First-principles data

Crystal, Space group, Case, Method, Total net spin on hafnium atoms [electrons], Total net spin on niobium atoms [electrons], Total net spin on oxygen atoms [electrons], Total net spin on sulfur atoms [electrons]
monoclinic hafnium oxide, P2_1/c, "(Nb_{Hf}–S_{O}) defect complex, charge state -1, S = 1, O site with 3 Hf neighbors at 2.08 Å on average, approximate C1 symmetry", DD-PBE0 on HSE06 geometries, 0.12, 1.43, 0.39, 0.05